Calculated properties

B adatom on Ru(10-11), most favorable site, 1.5 B atoms nm⁻² | RPBE on rescaled rev-vdW-DF2 geometries (remark: the same calculation in rev-vdW-DF2 missed its lab check on pure metals) | Ead of B with μ_B = E(BH3) − (3/2) E(H2) (gas-phase molecules, negative if exothermic) -1.98 eV
GaAs (001) (clean, c(4x4) alpha phase), reaction GaCl(g) → GaCl* (adsorption of a growth species), in-plane supercell area 1.28 nm² | r²SCAN+rVV10 (remark: not checked against measurements; a bond of the slab itself opens) | adsorption energy E(surface + adsorbate) − E(surface) − E(free adsorbate) -1.32 eV